Relaxed structures from a DFT study of the aqueous cleavage of the Hf-O bond of Hf(OSiH3)2(OH)-OSiH3 (a cluster model of a silicate of Hf) by F⁻; 3 further explicit waters

They can include metastable forms and fragments. Learned potentials proposed many of the starting structures.

The reactants' complex (1 F, 16 H, 1 Hf, 7 O and 3 Si atoms, charge -1, singlet), relaxed in B3LYP-D4 in a continuum of water:
28
pbc="F F F"
O 1.91 -1.644 0.163
Hf 0.399 -0.295 -0.083
O -0.65 -1.282 -1.502
Si -1.816 -1.275 -2.632
O -1.079 1.054 0.407
Si -2.119 2.226 0.008
O 1.32 0.953 -1.385
Si 1.249 2.097 -2.532
F 2.868 -1.061 2.749
O 1.467 0.681 1.681
O -0.668 -1.551 1.512
O 0.851 -2.464 3.458
H 2.413 -1.658 0.999
H -1.237 -1.194 -4.002
H -2.736 -0.117 -2.457
H -2.631 -2.519 -2.559
H -3.532 1.772 0.144
H -1.952 3.42 0.885
H -1.934 2.683 -1.399
H 1.008 3.444 -1.943
H 0.155 1.826 -3.505
H 2.528 2.159 -3.292
H 1.064 -3.403 3.354
H 2.067 0.027 2.199
H 1.696 -1.967 3.233
H -1.451 -1.145 1.914
H -0.12 -1.937 2.264
H 0.929 1.168 2.323

The products' complex (1 F, 16 H, 1 Hf, 7 O and 3 Si atoms, charge -1, singlet), relaxed in B3LYP-D4 in a continuum of water:
28
pbc="F F F"
O 2.469 -0.501 -2.205
Hf 1.756 0.026 -0.376
O 2.418 -1.625 0.677
Si 2.083 -3.059 1.346
O -0.079 -0.813 -0.719
Si -1.42 -1.569 -0.219
O -1.565 2.361 -0.656
Si -2.61 2.042 -1.887
F 3.447 1.028 0.156
O 0.986 0.628 1.738
O 0.909 1.892 -0.899
O -1.486 1.597 1.926
H 3.387 -0.349 -2.468
H 3.326 -3.852 1.565
H 1.177 -3.879 0.491
H 1.416 -2.905 2.672
H -2.609 -0.674 -0.252
H -1.282 -2.065 1.181
H -1.728 -2.744 -1.082
H -3.946 1.781 -1.299
H -2.719 3.205 -2.809
H -2.177 0.865 -2.682
H -2.151 0.92 2.124
H 0.049 0.967 1.84
H -1.651 1.864 0.985
H 1.433 2.698 -0.795
H -0.551 2.193 -0.789
H 1.116 -0.033 2.435

An intermediate (1 F, 16 H, 1 Hf, 7 O and 3 Si atoms, charge -1, singlet), relaxed in B3LYP-D4 in a continuum of water:
28
pbc="F F F"
O -0.672 -2.054 -0.764
Hf -1.273 0.066 -0.089
O -1.848 1.881 0.617
Si -1.809 2.931 1.854
O -1.232 -0.823 1.789
Si -0.229 -0.975 3.05
O 0.727 0.489 0.014
Si 2.322 0.25 0.1
F -3.18 -0.605 -0.333
O -1.224 0.539 -2.129
O 0.968 0.225 -3.564
O 1.229 -2.283 -2.597
H -0.473 -2.665 -0.037
H -2.561 4.17 1.515
H -2.42 2.352 3.083
H -0.412 3.327 2.191
H 1.032 -1.681 2.679
H 0.164 0.349 3.615
H -0.864 -1.754 4.151
H 2.886 0.799 1.366
H 2.679 -1.196 0.046
H 3.03 0.921 -1.029
H 0.063 -2.165 -1.439
H 1.241 -1.366 -2.985
H 1.632 0.841 -3.22
H -2.01 0.417 -2.678
H 0.136 0.405 -3.028
H 2.096 -2.395 -2.178

An intermediate (1 F, 16 H, 1 Hf, 7 O and 3 Si atoms, charge -1, singlet), relaxed in B3LYP-D4 in a continuum of water:
28
pbc="F F F"
O -0.019 -0.543 -3.393
Hf 0.516 -0.095 -1.485
O -0.345 1.792 -1.479
Si -1.712 2.656 -1.432
O -1.116 -0.932 -0.562
Si -2.111 -1.067 0.706
O 1.083 0.604 0.661
Si 0.919 2.145 1.289
F 2.302 0.763 -1.967
O 1.546 -1.884 -1.138
O 1.31 -1.25 2.449
O 1.013 -3.436 0.92
H -0.531 0.072 -3.936
H -2.352 2.736 -2.777
H -1.453 4.054 -0.983
H -2.716 2.069 -0.499
H -1.975 -2.402 1.359
H -3.536 -0.925 0.292
H -1.845 -0.037 1.748
H -0.502 2.533 1.42
H 1.638 3.101 0.422
H 1.536 2.123 2.638
H 1.187 -2.899 0.087
H 2.483 -1.959 -1.365
H 2.198 -1.281 2.837
H 1.206 -0.14 1.347
H 1.202 -2.114 1.963
H 0.077 -3.684 0.877

The reactants' complex (1 F, 16 H, 1 Hf, 7 O and 3 Si atoms, charge -1, singlet), relaxed in B3LYP-D4 in a continuum of water:
28
pbc="F F F"
O -0.109 -0.311 3.043
Hf -0.183 -0.111 1.029
O 1.696 -0.841 0.694
Si 3.216 -0.727 0.148
O -2.184 0.333 0.892
Si -3.364 1.408 0.622
O 0.367 1.844 0.928
Si 0.552 3.132 -0.041
F 0.273 -3.763 -0.793
O -0.258 -0.009 -1.282
O -0.839 -2.231 0.725
O 0.75 -2.045 -2.611
H 0.132 -0.767 -1.819
H 4.14 -1.568 0.959
H 3.716 0.676 0.205
H 3.331 -1.18 -1.268
H -4.671 0.907 1.134
H -3.531 1.684 -0.834
H -3.093 2.712 1.292
H 1.667 2.94 -1.009
H 0.858 4.348 0.762
H -0.683 3.41 -0.827
H 0.612 -2.771 -1.926
H -0.844 -0.063 3.619
H 1.711 -1.928 -2.671
H -0.359 -2.907 0.076
H -1.793 -2.379 0.643
H -1.11 0.209 -1.689

A reactant or product on its own (10 H, 1 Hf, 4 O and 3 Si atoms, singlet), relaxed in B3LYP-D4 in a continuum of water:
18
pbc="F F F"
O -0.761 1.663 2.297
Hf -0.281 0.534 0.733
O -0.406 1.582 -0.936
Si -0.397 2.247 -2.426
O -1.557 -0.973 0.693
Si -2.37 -2.359 0.408
O 1.567 -0.136 0.908
Si 3.041 -0.835 0.879
H -0.296 2.467 2.571
H 0.92 2.038 -3.082
H -1.45 1.631 -3.275
H -0.655 3.708 -2.338
H -1.476 -3.373 -0.212
H -2.9 -2.913 1.681
H -3.511 -2.11 -0.511
H 3.834 -0.413 2.063
H 3.779 -0.439 -0.35
H 2.916 -2.316 0.897

A reactant or product on its own (1 F, 7 H, 1 Hf, 3 O and 2 Si atoms, singlet), relaxed in B3LYP-D4 in a continuum of water:
14
pbc="F F F"
O -2.027 -0.809 1.843
Hf -0.375 0.16 1.371
F 0.284 1.056 2.995
O -0.761 1.476 -0.035
Si -0.952 2.345 -1.407
O 0.956 -1.104 0.668
Si 1.913 -2.175 -0.113
H -2.644 -1.277 1.263
H -0.836 3.796 -1.11
H -2.29 2.084 -1.998
H 0.088 1.977 -2.402
H 1.645 -2.137 -1.574
H 3.342 -1.843 0.118
H 1.656 -3.551 0.383
